When K3MoO5 (I4/m) is calculated with DD-r2SCANH with spin-orbit coupling, the calculated band gap is 5.67 eV.

We ran r²SCAN on Sc2SrSiO6 (P212121, No. 19) and found that its calculated band gap is 5.02 eV.

We ran HSE06 on Li13Mn4(PO4)3P4 (I-42m) and found that its calculated band gap is 1.85 eV.

We ran r²SCAN on MgMo2O7 (Pa-3) and found that its calculated band gap is 4.05 eV.

When Ti4MoNi3 (Pmm2) is calculated with r²SCAN, the calculated band gap is 0.00 eV.

We ran r²SCAN on Ta5N3 (Cm, No. 8) and found that its calculated band gap is 0.00 eV.

We ran r2SCAN+rVV10 on Zn2IrSb (P-3m1, No. 164) and found that its calculated band gap is 0.00 eV.

When HfZrSnO6 (P21/c) is calculated with r2SCAN+rVV10, the calculated band gap is 3.87 eV.